First-principles data

Task: estimate the r2SCAN result for PdPt3Rh2 in P4/mmm, #123.
Answer: volume 15 Å^3/atom

Task: estimate the r2SCAN result for C3LiN3O3Sr in C2/c, #15.
Answer: electron effective mass m* 2.50 m0

Task: estimate the r2SCAN result for CoNiZn2 in I4/mmm, #139.
Answer: electronic DOS at the Fermi energy 0.39 per eV per atom

Q: What does r2SCAN give for NbBe2 in Fd-3m?
A: The average partial charge on niobium by Bader partitioning is 0.29 e and the average partial charge on beryllium by Bader partitioning is -0.15 e.